DFT results

When a neutral Ar interstitial in ordered K₀.₅Na₀.₅InI₂ (space group P2/m) (periodic cell with 32 atoms) is calculated with WC, the calculated largest eigenvalue gap in the neighborhood of the Fermi level is 2.143 eV and the calculated highest occupied to lowest unoccupied eigenvalue gap is 2.143 eV.

When neutral Ta on the Hf site in ordered HfTa₁.₅Nb₀.₅C₃ (space group P1̄) (periodic cell with 24 atoms) is calculated with LDA, the density of states within about 0.4 eV of the Fermi energy is 0.305 states/eV per atom.

We ran HSE06 on HfZrN (112̄0) (space group P3m1) (14.5 Å slab) and found that its work function φ is 3.0 eV.

When the neutral Ba vacancy (4-fold site) in Ba₃PtO₄ (space group I4/mmm) (vs. pure elements, 32 atoms/cell) is calculated with mBEEF (remark: doubtful: it includes the strain energy of another functional's geometry), the defect formation energy is 3.5 eV.

We ran r²SCAN+rVV10 on Fe substituting for Al in 2H-CuAlO2 (space group P63/mmc) (1 in 8) and found that its net spin magnetic moment per cell is 5 μ_B and its largest atomic spin magnetic moment is 3.998 μ_B.

When Mg₄La₂NiAu (010) (space group Amm2) (11.0 Å slab) is calculated with MACE-MPA-0 (machine-learned potential), the surface energy per unit area is 0.8 J/m^2.

We ran PBEsol on a neutral O interstitial in SnGe₁₁ (space group Pm) (periodic cell with 24 atoms) and found that its density of states within about 0.4 eV of the Fermi energy is 0.066 states/eV per atom.

When the (100) surface of Ga3Al2As5 (space group I-4m2) (4.0 Å film) is calculated with LDA, the ionization energy is 5.5 eV.

When MgSc₂Se (112̄0) (space group R3̄m) (3.6 Å slab) is calculated with PBEsol, the calculated energy gap is 0.0 eV.

When W substituting for Hf (site 1 of 2) in CaHf3Pd12 (space group P4/mmm) (1 in 6) is calculated with r²SCAN+SOC (remark: doubtful: it includes the strain energy of another functional's geometry), the ΔE_sub is 4.1 eV.

When a neutral Nb-on-Pd antisite in NbFe4Pd (space group F-43m) (24-atom cell) is calculated with HISS, the density of states within about 0.4 eV of the Fermi energy is 0.499 states/eV per atom, the spin polarization P close to the Fermi level is -16.45 %, the net spin magnetic moment per cell is 37.44 μ_B and the largest atomic spin magnetic moment is 3.067 μ_B.

We ran HSE06 on Li substituting for Si in Nb3Si2 (space group P4/mbm) (4.17% Li) and found that its density of states within about 0.4 eV of the Fermi energy is 0.387 states/eV per atom.

When a S substitutional on O (next to 2 Al) in tristrontium aluminate (Sr₃Al₂O₆) (space group I4/mmm) (1 out of 24) is calculated with r²SCAN+D3(BJ)-ATM, the calculated largest eigenvalue gap in the neighborhood of the Fermi level is 2.016 eV and the calculated highest occupied to lowest unoccupied eigenvalue gap is 2.016 eV. In the lab, undoped Sr3Al2O6 (Pa-3) shows a band gap of 6.3 eV.

When the neutral Te vacancy (site 1 of 4) in vanadium(IV) telluride (VTe₂) (space group P6̄m2) (periodic cell with 36 atoms) is calculated with rVV10, the density of states within about 0.4 eV of the Fermi energy is 0.614 states/eV per atom, the spin polarization P close to the Fermi level is -1.22 %, the net spin magnetic moment per cell is 13.23 μ_B and the largest atomic spin magnetic moment is 1.748 μ_B.

We ran PBEsol on TiNb₂Ge₂ (100) (space group P4/mbm) (10.1 Å slab) and found that its work function φ is 4.2 eV.

We ran HISS on CsVMo₂O₈ (101̄0) (space group P3̄m1) (4.9 Å slab) and found that its conduction band minimum below the vacuum level is 3.7 eV.

We ran HSE06 on alpha-La₂WO₆ (010) (8.8 Å slab) and found that its mean NN distance is 2.013 Å, its height difference between the highest and lowest nuclei in the film is 8.071 Å and its shortest interatomic distance d_min is 1.713 Å.

When a C substitutional on B in Ca₃IrNi₆B₂ (space group C2/m) (1 out of 6) is calculated with PET-MAD-S 1.6 (machine-learned potential), the ΔE_sub is 0.8 eV.

When MgLa₂Cu₂ (space group P4/mbm) is calculated with HSE06 (remark: doubtful: it includes the strain energy of another functional's geometry), the enthalpy of formation is -0.2 eV/atom.

We ran SOGGA11 on the neutral Ge vacancy in AgInGeO₄ (space group I4̄) (vs. pure elements, 28 atoms/cell) (remark: doubtful: it includes the strain energy of another functional's geometry) and found that its defect formation energy is 7.3 eV.

We ran HISS+SOC on the (001) facet of phosphorus(V) bromide (PBr₅) (space group Pbcm) (8.4 Å slab) and found that its calculated minimum direct band gap is 2.886 eV.

When an As substitutional on S (site 3 of 4) in ordered Hg₀.₂₅Zn₀.₇₅S (space group Pm) (1 out of 16) is calculated with HSE06 (remark: doubtful: the run may have ended in a false, metastable or unconverged electronic or spin state), the calculated largest eigenvalue gap in the neighborhood of the Fermi level is 1.859 eV.

When the neutral Zr vacancy in Zr₂MoSi₆ (space group C222) (vs. pure elements, 36 atoms/cell) is calculated with LDA (remark: doubtful: it includes the strain energy of another functional's geometry), the defect formation energy is 4.6 eV.

When the (100) surface of CuInS2 (space group Pnma) (12.8 Å film) is calculated with r²SCAN+SOC (remark: doubtful: it includes the strain energy of another functional's geometry), the surface energy per unit area is 0.4 J/m^2.